Simulation summary

formula & case & method & remark & result \\
\hline
aq. reaction producing CH$_3$COOH + Ge(OH)$_3$(OSnH$_3$) from CH$_3$C(O)OOH + Ge(OH)$_3$(SnH$_3$) & purely implicit solvation in pure water, undissociated molecules at 1 M & ωB97M-V/SMD//B3LYP-D4 & checked against only a few measurements & Gibbs free energy of reaction at 25 °C -357.0 kJ/mol; E$_{el}$(products) − E$_{el}$(reactants) -362.0 kJ/mol \\
aq. reaction producing HBr + SiH$_3$F from HF + SiH$_3$Br & purely implicit solvation in pure water, undissociated molecules at 1 M & LC-ωPBE-D3(BJ)/SMD//B3LYP-D4 & checked against only a few measurements; the continuum hydrates HF too weakly & Gibbs free energy of reaction at 25 °C -24.2 kJ/mol \\
aq. reaction producing SiF(OH)(SiH$_3$)(SnH$_3$) + SiH$_4$ from HF + Si(OH)(SiH$_3$)$_2$(SnH$_3$) & purely implicit solvation in pure water, undissociated molecules at 1 M & r2SCAN-D4/SMD//B3LYP-D4 & checked against only a few measurements; the continuum hydrates HF too weakly & Gibbs free energy of reaction at 25 °C -124.4 kJ/mol \\
aq. reaction producing SiF(ONH$_2$)(NHSiH$_3$)$_2$ + SiH$_3$(NH$_2$) from SiF(NHSiH$_3$)$_3$ + NH$_2$OH & purely implicit solvation in pure water, undissociated molecules at 1 M & r2SCAN-D4/SMD//B3LYP-D4 & checked against only a few measurements & Gibbs free energy of reaction at 25 °C -23.8 kJ/mol \\
aqueous transformation of the reactants HF and Sc(OH)$_2$(NHSc(OH)$_2$(H$_2$O))(H$_2$O) into the products Sc(OH)$_2$(NH$_2$)(H$_2$O) and ScF(OH)$_2$(H$_2$O) & purely implicit solvation in pure water, undissociated molecules at 1 M & LC-ωPBE-D3(BJ)/SMD//B3LYP-D4 & checked against only a few measurements; the continuum hydrates HF too weakly & Gibbs free energy of reaction at 25 °C -114.4 kJ/mol \\
the aqueous reaction HF + Si(OH)3(SnH3) → SiF(OH)3 + SnH4 & undissociated molecules at 1 mol/L in pure water, no explicit solvent & ωB97M-V/SMD//B3LYP-D4 & checked against only a few measurements; the continuum hydrates HF too weakly & Gibbs free energy of reaction at 25 °C -141.9 kJ/mol; E$_{el}$(products) − E$_{el}$(reactants) -131.6 kJ/mol \\
H$_3$PO$_4$ + SiF$_2$(OH)(OSiF$_3$) → SiF$_3$(OP(O)(OH)$_2$) + SiF$_2$(OH)$_2$ in water & purely implicit solvation in pure water, undissociated molecules at 1 M & r2SCAN-D4/SMD//B3LYP-D4 & checked against only a few measurements & Gibbs free energy of reaction at 25 °C 14.2 kJ/mol \\
aqueous reaction HF + H10N6OSi4 (SMILES O[Si]12N[SiH]3N[SiH](N[SiH](N3)N1)N2) → H11FN6OSi4 (SMILES N[SiH]1N[SiH]2N[SiH](N1)N[Si](O)(F)N2) & purely implicit solvation in pure water, undissociated molecules at 1 M & PBE0-D3(BJ)/SMD//B3LYP-D4 & checked against only a few measurements; the continuum hydrates HF too weakly & Gibbs free energy of reaction at 25 °C -125.0 kJ/mol \\
aq. reaction producing SiF(OH)(SiH$_3$)$_2$ + H$_2$ from HF + SiH(OH)(SiH$_3$)$_2$ & purely implicit solvation in pure water, undissociated molecules at 1 M & PBE0-D3(BJ)/SMD//B3LYP-D4 & checked against only a few measurements; the continuum hydrates HF too weakly & Gibbs free energy of reaction at 25 °C -96.2 kJ/mol \\
aq. reaction producing H$_2$O + SiF(OH)(SiH$_3$)$_2$ from SiHF(SiH$_3$)$_2$ + H$_2$O$_2$ & purely implicit solvation in pure water, undissociated molecules at 1 M & LC-ωPBE-D3(BJ)/SMD//B3LYP-D4 & checked against only a few measurements & Gibbs free energy of reaction at 25 °C -432.9 kJ/mol \\
aq. reaction producing GeF(GeH$_3$)$_2$(SiH$_3$) + H$_2$ from HF + GeH(GeH$_3$)$_2$(SiH$_3$) & purely implicit solvation in pure water, undissociated molecules at 1 M & PBE0-D3(BJ)/SMD//B3LYP-D4 & checked against only a few measurements; the continuum hydrates HF too weakly & Gibbs free energy of reaction at 25 °C -12.4 kJ/mol \\
solution-phase reaction Si(OH)(NH$_2$)$_2$(NHSiH$_3$) + H$_3$PO$_4$ → SiH$_3$(NH$_2$) + Si(OH)(NH$_2$)$_2$(OP(O)(OH)$_2$) with water as the solvent & purely implicit solvation in pure water, undissociated molecules at 1 M & ωB97M-V/SMD//B3LYP-D4 & checked against only a few measurements & Gibbs free energy of reaction at 25 °C -62.8 kJ/mol; E$_{el}$(products) − E$_{el}$(reactants) -71.7 kJ/mol \\
the aqueous reaction Si(OH)2(CH3)(NHSiH3) + H3PO4 → Si(OH)2(CH3)(OP(O)(OH)2) + SiH3(NH2) & undissociated molecules at 1 mol/L in pure water, no explicit solvent & ωB97M-V/C-PCM//B3LYP-D4 & checked against only a few measurements & Gibbs free energy of reaction at 25 °C -42.9 kJ/mol \\
aq. reaction producing SiH$_3$(CH$_3$) + SiH$_2$F(OH) from SiH$_2$(CH$_3$)(SiH$_2$OH) + HF & purely implicit solvation in pure water, undissociated molecules at 1 M & ωB97M-V/SMD//B3LYP-D4 & checked against only a few measurements; the continuum hydrates HF too weakly & Gibbs free energy of reaction at 25 °C -156.4 kJ/mol; E$_{el}$(products) − E$_{el}$(reactants) -150.9 kJ/mol \\
aqueous reaction HF + H11N7Si4 (SMILES N[Si]12N[SiH]3N[SiH](N[SiH](N3)N1)N2) → H12FN7Si4 (SMILES N[SiH]1N[SiH]2N[SiH](N1)N[Si](N)(F)N2) & purely implicit solvation in pure water, undissociated molecules at 1 M & ωB97M-V/SMD//B3LYP-D4 & checked against only a few measurements; the continuum hydrates HF too weakly & Gibbs free energy of reaction at 25 °C -132.0 kJ/mol; E$_{el}$(products) − E$_{el}$(reactants) -160.2 kJ/mol \\
aq. reaction producing H$_2$O + Si(OH)(GeH$_3$)(SiH$_3$)$_2$ from H$_2$O$_2$ + SiH(GeH$_3$)(SiH$_3$)$_2$ & purely implicit solvation in pure water, undissociated molecules at 1 M & ωB97M-V/SMD//B3LYP-D4 & checked against only a few measurements & Gibbs free energy of reaction at 25 °C -393.1 kJ/mol; E$_{el}$(products) − E$_{el}$(reactants) -409.6 kJ/mol \\
the aqueous reaction NH2OH + Si(OH)3(NH2) → NH3 + Si(OH)3(ONH2) & undissociated molecules at 1 mol/L in pure water, no explicit solvent & ωB97M-V/SMD//B3LYP-D4 & checked against only a few measurements & Gibbs free energy of reaction at 25 °C -30.4 kJ/mol; E$_{el}$(products) − E$_{el}$(reactants) -32.9 kJ/mol \\
reaction H$_2$O$_2$ + Ge(OH)$_3$(OGeF$_2$(OH)) → GeF$_2$(OH)(OOH) + Ge(OH)$_4$ in aqueous solution & purely implicit solvation in pure water, undissociated molecules at 1 M & r2SCAN-D4/SMD//B3LYP-D4 & checked against only a few measurements & Gibbs free energy of reaction at 25 °C 20.9 kJ/mol \\
the aqueous reaction H2SO4 + Hf(OH)3(OHf(OH)3) → S(O)2(OH)(OHf(OH)3) + Hf(OH)4 & undissociated molecules at 1 mol/L in pure water, no explicit solvent & DLPNO-CCSD(T)/CBS//B3LYP-D4 plus ωB97M-V/SMD solvation & checked against only a few measurements & Gibbs free energy of reaction at 25 °C -21.7 kJ/mol \\
reaction H$_2$O$_2$ + Ta(O)(OH)$_2$(OTa(O)(OH)$_2$) → Ta(O)(OH)$_3$ + Ta(O)(OH)$_2$(OOH) in aqueous solution & purely implicit solvation in pure water, undissociated molecules at 1 M & DLPNO-CCSD(T)/CBS//B3LYP-D4 plus ωB97M-V/SMD solvation & checked against only a few measurements & Gibbs free energy of reaction at 25 °C 27.3 kJ/mol \\
aq. reaction producing SiH$_3$(NH$_2$) + Si(NH$_2$)$_4$ from NH$_3$ + Si(NH$_2$)$_3$(NHSiH$_3$) & purely implicit solvation in pure water, undissociated molecules at 1 M & LC-ωPBE-D3(BJ)/SMD//B3LYP-D4 & checked against only a few measurements & Gibbs free energy of reaction at 25 °C 12.8 kJ/mol \\
aq. reaction producing SiH$_3$(OH) + GeF$_3$(OH) from H$_2$O + GeF$_3$(OSiH$_3$) & purely implicit solvation in pure water, undissociated molecules at 1 M & DLPNO-CCSD(T)/CBS//B3LYP-D4 plus ωB97M-V/SMD solvation & checked against only a few measurements & Gibbs free energy of reaction at 25 °C -6.1 kJ/mol \\
aq. reaction producing NH$_3$ + SiF(OH)(NH$_2$)$_2$ from SiF(NH$_2$)$_3$ + H$_2$O & purely implicit solvation in pure water, undissociated molecules at 1 M & ωB97M-V/SMD//B3LYP-D4 & checked against only a few measurements & Gibbs free energy of reaction at 25 °C -47.5 kJ/mol; E$_{el}$(products) − E$_{el}$(reactants) -41.4 kJ/mol \\
the aqueous reaction HF + [B(OH)3(OSiH3)]⁻ → [BF(OH)3]⁻ + SiH3(OH) & undissociated molecules at 1 mol/L in pure water, no explicit solvent & DLPNO-CCSD(T)/CBS//B3LYP-D4 plus ωB97M-V/SMD solvation & ωB97M-V favors borates' fluorination far too much, to judge by measurements; the continuum hydrates HF too weakly; continuum solvation is poor at so high a charge & Gibbs free energy of reaction at 25 °C -47.5 kJ/mol \\
the aqueous reaction H3PO4 + SiCl(OSiH3)3 → SiCl(OSiH3)2(OP(O)(OH)2) + SiH3(OH) & undissociated molecules at 1 mol/L in pure water, no explicit solvent & ωB97M-V/C-PCM//B3LYP-D4 & checked against only a few measurements & Gibbs free energy of reaction at 25 °C 25.7 kJ/mol \\
aqueous reaction Si(OH)(NH2)2(N(SiH3)2) + H3PO4 → Si(OH)(NH2)2(OP(O)(OH)2) + SiH3(NHSiH3) & purely implicit solvation in pure water, undissociated molecules at 1 M & DLPNO-CCSD(T)/CBS//B3LYP-D4 plus ωB97M-V/SMD solvation & checked against only a few measurements & Gibbs free energy of reaction at 25 °C -63.5 kJ/mol \\
reaction SiF$_3$(N(SiH$_3$)$_2$) + NH$_2$OH → SiF$_3$(ONH$_2$) + SiH$_3$(NHSiH$_3$) in aqueous solution & purely implicit solvation in pure water, undissociated molecules at 1 M & DLPNO-CCSD(T)/CBS//B3LYP-D4 plus ωB97M-V/SMD solvation & checked against only a few measurements & Gibbs free energy of reaction at 25 °C -22.2 kJ/mol \\
reaction HCl + W(O)$_2$(OH)(OW(O)$_2$(OH)) → W(O)$_2$Cl(OH) + W(O)$_2$(OH)$_2$ in aqueous solution & purely implicit solvation in pure water, undissociated molecules at 1 M & ωB97M-V/SMD//B3LYP-D4 & checked against only a few measurements & Gibbs free energy of reaction at 25 °C -2.6 kJ/mol; E$_{el}$(products) − E$_{el}$(reactants) 0.7 kJ/mol \\
the aqueous reaction HF + Si(OH)3(OB(OH)2) → BF(OH)2 + Si(OH)4 & undissociated molecules at 1 mol/L in pure water, no explicit solvent & PBE0-D3(BJ)/SMD//B3LYP-D4 & ωB97M-V favors borates' fluorination far too much, to judge by measurements; the continuum hydrates HF too weakly & Gibbs free energy of reaction at 25 °C -24.6 kJ/mol \\
the aqueous reaction SiHF(SiH3)2 + H2O → SiHF(OH)(SiH3) + SiH4 & undissociated molecules at 1 mol/L in pure water, no explicit solvent & LC-ωPBE-D3(BJ)/SMD//B3LYP-D4 & checked against only a few measurements & Gibbs free energy of reaction at 25 °C -98.5 kJ/mol \\
aq. reaction producing CH$_3$COOH + Ge(OSiH$_3$)$_4$ from CH$_3$C(O)OOH + Ge(SiH$_3$)(OSiH$_3$)$_3$ & purely implicit solvation in pure water, undissociated molecules at 1 M & ωB97M-V/C-PCM//B3LYP-D4 & checked against only a few measurements & Gibbs free energy of reaction at 25 °C -436.6 kJ/mol \\
aq. reaction producing H$_2$O + SiH(GeH$_3$)$_2$(OGeH$_3$) from H$_2$O$_2$ + SiH(GeH$_3$)$_3$ & purely implicit solvation in pure water, undissociated molecules at 1 M & ωB97M-V/C-PCM//B3LYP-D4 & checked against only a few measurements & Gibbs free energy of reaction at 25 °C -405.4 kJ/mol \\